crystal	symmetry	case	theory	result
Sc4SeTe4	C2/m, #12	(110) surface, d_slab = 11.3 Å	SG4	vacuum work function 3.63 eV
HfAuAl	F-43m	-	HSE06 hybrid DFT	theoretical largest gap near E_F 0.930 eV; theoretical highest occupied to lowest unoccupied eigenvalue gap 0.930 eV